At the PET-MAD-S 1.6 (machine-learned potential) level, BaAg3Si [R3m] shows a V/N of 23.9 Å³/atom.
According to DFT (PBEsol), La2SeO5 [Aem2] (at 4 GPa) has a V/N of 15.4 Å³/atom.